Calculated properties

[DFT-PBEsol] Cs3Rb3Cl3I2Br (space group Cmm2, no. 35): mean interatomic distance between iodine and its 14 nearest neighbouring atoms = 3.911 Å